orthorhombic calcium orthostannate (Pbam) was studied in r2SCAN+D3(BJ)-ATM, where its E_f equals -2.79 eV atom⁻¹.